| Compound | Symmetry | Functional | Result | experimental value |
|---|---|---|---|---|
| Ba2MnUO6 | Fm-3m | r²SCAN+U fit to orders | spin-wave bandwidth (total-energy mapping method) 11 meV; Curie-Weiss temperature from energy mapping 56 K | Curie-Weiss temperature -5 K ((NH4)3FeF6 type, fit from 77 to 1200 K, magnetic susceptibility) |
| ε-iron oxyhydroxide | - | r²SCAN+U fit to orders | spin-wave bandwidth (total-energy mapping method) 77 meV; Curie-Weiss temperature from energy mapping -863 K; magnon speed from a fit to the energies of magnetic configurations 28.3 km/s; T_N^MF (total-energy mapping) 717 K | FeO(OH) (β, I4/m): Curie-Weiss temperature -640 K |
| HeFe2F6 | Fm-3m | r²SCAN+U fit to orders | spin-wave bandwidth (total-energy mapping method) 67 meV; Curie-Weiss temperature from energy mapping -712 K; magnon speed from a fit to the energies of magnetic configurations 22.4 km/s; T_N^MF (total-energy mapping) 654 K | - |
| ZnNi2Co2O5 | R-3m | r²SCAN+U fit to orders | spin-wave bandwidth (total-energy mapping method) 121 meV; Curie-Weiss temperature from energy mapping -143 K; magnon speed from a fit to the energies of magnetic configurations 16.0 km/s | - |